First-principles data

DFT (r2SCAN) run on InGaN2 (P-4m2, #115), neutral indium antisite on the gallium site (InGa), 32-atom cell finished: average nearest-neighbor outward relaxation at the defect site = 0.150 Å, largest host-atom relaxation distance = 0.155 Å
DFT (r2SCAN) run on TaRhCu4 (F-43m, #216), neutral copper antisite on the tantalum site (CuTa), 24-atom cell finished: average nearest-neighbor outward relaxation at the defect site = 0.006 Å, largest host-atom relaxation distance = 0.126 Å
DFT (r2SCAN) run on CuSbF6 (Fm-3m, #225), neutral vacant fluorine site (VF), 32-atom cell finished: average nearest-neighbor outward relaxation at the defect site = -0.005 Å, largest host-atom relaxation distance = 0.285 Å
DFT (r2SCAN) run on Hf4Zr3N8 (C2/m, #12), neutral vacant nitrogen site (VN) (next to 2 Hf and 3 Zr), 30-atom cell finished: average nearest-neighbor outward relaxation at the defect site = 0.075 Å, largest host-atom relaxation distance = 0.118 Å
DFT (r2SCAN) run on Mg2Sc3Pd3 (P63/mcm, #193), neutral vacant scandium site (VSc), 32-atom cell finished: average nearest-neighbor outward relaxation at the defect site = 0.018 Å, largest host-atom relaxation distance = 0.104 Å
DFT (r2SCAN) run on In2GaPAs2 (P3m1), neutral P-on-Ga antisite (next to 3 As and 1 P), 48-atom cell finished: average nearest-neighbor outward relaxation at the defect site = -0.007 Å, largest host-atom relaxation distance = 0.179 Å
DFT (r2SCAN) run on Ag12GaSn3 (P4/mmm, #123), neutral silver antisite on the tin site (AgSn) (site 1 of 2), 32-atom cell finished: average nearest-neighbor outward relaxation at the defect site = -0.032 Å, largest host-atom relaxation distance = 0.055 Å
DFT (r2SCAN) run on SrCa2Cu2 (Cc, #9), neutral copper antisite on the calcium site (CuCa) (3-fold site), 30-atom cell finished: average nearest-neighbor outward relaxation at the defect site = 0.003 Å, largest host-atom relaxation distance = 0.222 Å